1. PdLaSi₃ [I4mm], species: O2: r2SCAN energy given off on taking up O2 9.76 eV per molecule, mass that the first step takes up as O2 4.0 %